DFT results

* YTh$_2$ (P6/mmm), (10$\bar{1}$1) facet: r²SCAN work function 3.27 eV
* Tm$_3$AlO$_6$ (P2$_1$/c): r²SCAN (remark: 4f levels left out) theoretical band gap 5.86 eV
* Cs$_2$(SH)(SeH) (P4/m): HSE theoretical smallest valence-to-conduction band separation at the same k-point 4.23 eV, theoretical band gap with SOC 4.16 eV
* Li$_{18}$BeZn$_5$P$_3$ (P31m), (0001) facet: GGA-PBEsol surface formation energy 0.65 J m-2
* CaPt$_3$P (P4/nmm): GGA-PBEsol E$_f$ -0.88 eV atom⁻¹
* ZnSnP$_2$ (R3m), (11$\bar{2}$0) facet: r2SCAN+rVV10 surface formation energy 0.90 J m-2
* PtBe$_3$ (I4/mmm): r²SCAN mass per unit volume 9.28 g/cm³, energy relative to competing phases 65 meV/atom, cohesion energy 4.77 eV atom⁻¹, DOS(E$_F$) 0.20 per eV per atom
* Li$_7$V$_8$B$_{18}$F$_2$ (P$\bar{3}$m1): r²SCAN E$_f$ -0.91 eV atom⁻¹